Simulation summary

## α-oxygen (O), -1.5% (100) biaxial strain
HSE06+D3(BJ) results
calculated VBM–CBM gap: 4.08 eV